4H-SiC (P63mc), Cd on Si's site, 4H polytype, hexagonal (h) Si site, charge -2, no free-carrier scattering, averaged over directions by r²SCAN + T-matrix and Boltzmann transport (remark: this method missed its lab check on dopants that give free carriers; the defect's scattering is probably a little low) → phonon thermal conductivity at 300 K and a defect density of 1 × 10¹⁷ cm⁻³ 423 W/mK, phononic thermal conductivity at 300 K with 1 × 10¹⁸ defects per cubic centimeter 391 W/mK, 300 K lattice thermal conductivity at a defect density of 1E19 cm-3 308 W/mK, kph (300 K, defect conc. 1e20 cm⁻³) 162 W/mK